{"compound": "C2H6/wz-ZnO(10-10) (clean)", "system": "coverage 0.75 × 10¹⁴ cm⁻², molecular state", "method": "r²SCAN+rVV10", "shortest H-Zn bond length between adsorbate and surface [angstrom]": 2.18, "largest change in C–H bond distance upon adsorption [angstrom]": 0.012, "largest Δd(C-C) on adsorption [angstrom]": 0.004}